{"compound": "gas-phase dissociative ionization e⁻ + RhCp(CO)(PMe3) → RhCp(PMe3)⁺ + CO + 2 e⁻", "method": "ωB97M-V//ωB97X-D3(BJ)", "remark": "not checked against measurements", "thermochemical threshold energy at 0 K [eV]": 8.01}
{"compound": "dissociative attachment of a free electron to TaCl5(PH3) (gas phase, products TaCl4(PH3)⁻ and Cl)", "method": "B2GP-PLYP-D3(BJ)//ωB97X-D3(BJ)", "remark": "not checked against measurements", "thermochemical threshold energy at 0 K [eV]": 1.92}
{"compound": "reaction As(SH)2(g) + e⁻ → As(SH)⁺(g) + SH⁻(g) + e⁻", "method": "CCSD(T)//ωB97X-D3(BJ)", "remark": "not checked against measurements", "thermochemical threshold energy at 0 K [eV]": 8.39}
{"compound": "ionizing electron–IrF3(NH2) collision producing IrF3 + NH2⁺ + 2e in the gas phase", "method": "ωB97M-V//ωB97X-D3(BJ)", "remark": "not checked against measurements", "thermochemical threshold energy at 0 K [eV]": 14.14}